First-principles data

With optB88-vdW//rev-vdW-DF2, we obtain for the surface reaction Zn(C$_2$H$_5$)_ad → Zn_ad + C$_2$H$_5$_ad on Ru(0001) (remark: the same calculation in rev-vdW-DF2 missed its lab check) a forward activation barrier from the adsorbed reactant of 0.39 eV. Calculations on MoCl$_4$* dissociation to MoCl$_3$* + Cl* on O/Mo(110) with 10.7 O atoms/nm² (surface cell area 1.12 nm²) with RPBE//rev-vdW-DF2 (remark: it may split as it lands; a ligand has nearly left the adsorbed molecule; the layer has a lower arrangement that the search missed) yield a forward activation barrier from the adsorbed reactant of 0.05 eV. Calculations on the reaction Rh(cod)(Cp)* → Rh(Cp)* + cod* on Rh(111) (cod: 1,5-cyclooctadiene) with rev-vdW-DF2 (remark: this method missed its lab check; DFT didn't follow the whole path) yield a forward activation barrier from the adsorbed reactant of 1.72 eV and an apparent activation energy relative to the gas-phase reactant of 0.18 eV. With rev-vdW-DF2, we obtain for the elementary step CH$_3$C* → CH$_3$* + C* on NiSi$_2$(111) with Si termination (remark: this method missed its lab check; a stray imaginary mode, so a lower structure may lie near) a forward activation barrier from the adsorbed reactant of 2.21 eV.